Calculated properties

Cu2NiO3 (P2/c) by r2SCAN+U => largest atomic magnetic moment 1.65 Bohr magnetons, volume magnetization μ0M 0.00 T
BaMn3Se4 (Ama2) by DFT-r2SCAN => largest atomic magnetic moment 4.25 Bohr magnetons, volume magnetization μ0M 0.00 T, energy change from FM to the most stable non-FM ordering -160 meV per magnetic atom
Ba6Ni3Sc2IrO18 (R-3m) by r2SCAN+U => largest atomic magnetic moment 1.10 Bohr magnetons, volume magnetization μ0M 0.00 T, energy change from FM to the most stable non-FM ordering -36.2 meV per magnetic atom
YV5Co3 (Pmma) by DFT-r2SCAN (remark: the magnetic order is undecided) => largest atomic magnetic moment 1.49 Bohr magnetons, volume magnetization μ0M 0.20 T, Fermi-level spin polarization magnitude 33 %
TiW2Mn4B4 (I4/mmm) by DFT-r2SCAN => largest atomic magnetic moment 1.86 Bohr magnetons, volume magnetization μ0M 0.00 T, Fermi-level spin polarization magnitude 0.00 %, energy change from FM to the most stable non-FM ordering -4.7 meV per magnetic atom
Mn3CoP3 (Cmcm) by r2SCAN+rVV10 => largest atomic magnetic moment 3.54 Bohr magnetons, volume magnetization μ0M 0.00 T, Fermi-level spin polarization magnitude 0.00 %, energy change from FM to the most stable non-FM ordering -102 meV per magnetic atom
Mo3O4(OH)2 (P21/c) by r2SCAN+U => largest atomic magnetic moment 1.66 Bohr magnetons, volume magnetization μ0M 0.00 T, energy change from FM to the most stable non-FM ordering -16.8 meV per magnetic atom
Cr3Si-type Ti3Pt by DFT-r2SCAN (remark: the magnetic order is undecided) => largest atomic magnetic moment 0.42 Bohr magnetons, volume magnetization μ0M 0.09 T, Fermi-level spin polarization magnitude 3 %, energy change from FM to the most stable non-FM ordering -8 meV per magnetic atom
TlFeO(CO3) (P-62m) by r2SCAN+U => largest atomic magnetic moment 3.78 Bohr magnetons, volume magnetization μ0M 0.00 T, energy change from FM to the most stable non-FM ordering -155 meV per magnetic atom
CoRh2 (Immm) by DFT-r2SCAN => largest atomic magnetic moment 2.26 Bohr magnetons, volume magnetization μ0M 1.13 T, Fermi-level spin polarization magnitude 11 %, energy change from FM to the most stable non-FM ordering 16 meV per magnetic atom
TiV2N3 (P-3m1) by DFT-r2SCAN => largest atomic magnetic moment 1.27 Bohr magnetons, volume magnetization μ0M 0.00 T, Fermi-level spin polarization magnitude 0.00 %, energy change from FM to the most stable non-FM ordering -160 meV per magnetic atom
CoThCl6 (C2/c) by r2SCAN+U+rVV10 (remark: the magnetic order is undecided) => largest atomic magnetic moment 2.68 Bohr magnetons, volume magnetization μ0M 0.18 T, energy change from FM to the most stable non-FM ordering 0.0 meV per magnetic atom
Hf2Ti3Co8Sn3 (Pm-3m) by DFT-r2SCAN => largest atomic magnetic moment 1.28 Bohr magnetons, volume magnetization μ0M 0.40 T, Fermi-level spin polarization magnitude 100 %, energy change from FM to the most stable non-FM ordering 107 meV per magnetic atom
Ti2VTeSe4 (P-1) by r2SCAN+rVV10 => largest atomic magnetic moment 2.13 Bohr magnetons, volume magnetization μ0M 0.00 T, Fermi-level spin polarization magnitude 0.00 %, energy change from FM to the most stable non-FM ordering -17 meV per magnetic atom
Ba4Sm4Zn2Ni2Mn2Fe2O21 (P-4m2) by DFT-r2SCAN (remark: 4f moments left out) => largest atomic magnetic moment 3.68 Bohr magnetons, volume magnetization μ0M 0.00 T, energy change from FM to the most stable non-FM ordering -71 meV per magnetic atom
NiPd6Se4 (P21) by DFT-r2SCAN (remark: the magnetic order is undecided) => largest atomic magnetic moment 0.63 Bohr magnetons, volume magnetization μ0M 0.00 T, Fermi-level spin polarization magnitude 0.00 %, energy change from FM to the most stable non-FM ordering -1 meV per magnetic atom
CaMgCoSnS4 (P21/m) by DFT-r2SCAN => largest atomic magnetic moment 2.32 Bohr magnetons, volume magnetization μ0M 0.00 T, energy change from FM to the most stable non-FM ordering -53 meV per magnetic atom
CaFeVO5 (C2/c) by r2SCAN+U => largest atomic magnetic moment 3.81 Bohr magnetons, volume magnetization μ0M 0.00 T, energy change from FM to the most stable non-FM ordering -157 meV per magnetic atom
Co7Si (Fmm2) by DFT-r2SCAN => largest atomic magnetic moment 1.81 Bohr magnetons, volume magnetization μ0M 1.55 T, Fermi-level spin polarization magnitude 66 %, energy change from FM to the most stable non-FM ordering 91 meV per magnetic atom
PtGaTaTe5 (P-3m1) by r2SCAN+rVV10 (remark: the magnetic order is undecided) => largest atomic magnetic moment 0.43 Bohr magnetons, volume magnetization μ0M 0.03 T, Fermi-level spin polarization magnitude 10 %, energy change from FM to the most stable non-FM ordering 3 meV per magnetic atom
SrLaAl (I4/mmm) by DFT-r2SCAN (remark: the magnetic order is undecided) => largest atomic magnetic moment 0.14 Bohr magnetons, volume magnetization μ0M 0.07 T, Fermi-level spin polarization magnitude 2 %
CaY6Co7C7 (P42/mmc) by DFT-r2SCAN => largest atomic magnetic moment 1.51 Bohr magnetons, volume magnetization μ0M 0.00 T, Fermi-level spin polarization magnitude 0.00 %, energy change from FM to the most stable non-FM ordering -57 meV per magnetic atom
Au2RuO5 (P21/c) by DFT-r2SCAN => largest atomic magnetic moment 1.00 Bohr magnetons, volume magnetization μ0M 0.00 T, Fermi-level spin polarization magnitude 0.00 %, energy change from FM to the most stable non-FM ordering -67 meV per magnetic atom
Sc3AlCrN5 (Pm) by DFT-r2SCAN => largest atomic magnetic moment 2.37 Bohr magnetons, volume magnetization μ0M 0.00 T, energy change from FM to the most stable non-FM ordering -110 meV per magnetic atom